Computed values

## (112̄0)-oriented Cu₂NiCo surface (R3̄m, No. 166), 3.7 Å film
DFT (PBEsol) results
net moment: 0.58 μB/atom

## (1 0 0)-oriented Al₄Cr surface (I4/m, No. 87), 9.7 Å film
r2SCAN meta-GGA results
net moment: 0.64 μB/atom

## TaVPd2 (P4mm)
rMS-RPBEl results
net moment: 0.13 μB/atom

## CoPt4Ni (P4/mmm), (110) surface, 7.7 Å film
r2SCAN+rVV10 results
net moment: 0.76 μB/atom

## Pt₂CoZr, (100)-oriented film, about 8 Å thick ({110} on the underlying tetragonal axes), with Ni for the outermost Co
HSE06 hybrid DFT results
net moment: 0.22 μB/atom

## (101̄0)-oriented Eu₂PBr surface (R3̄m, No. 166), 4.9 Å film
DFT (PBEsol) results
net moment: 3.50 μB/atom

## (1 0 0)-oriented CuPbF₄ surface (C2/m, No. 12), 11.7 Å film
HSE06 hybrid DFT results
net moment: 0.17 μB/atom

## (1 0 1)-oriented Fe₈Si surface (I4/mmm, No. 139), 9.3 Å film
vdW-DF-cx results
net moment: 2.04 μB/atom

## Fe3Co3Ni2 (Fmmm)
N12 results
net moment: 1.66 μB/atom

## UO₂Br, two-dimensional crystal
HSE06 hybrid DFT results
net moment: 0.25 μB/atom

## (0 0 1)-oriented VTiO₄ surface (Pmma, No. 51), 9.4 Å film
r2SCAN+rVV10 results
net moment: 0.17 μB/atom

## VTl₂AgCl₆, (101̄0)-oriented film, about 12 Å thick (on the ordered crystal's own axes), with Br for the outermost Cl
r2SCAN meta-GGA results
net moment: 0.20 μB/atom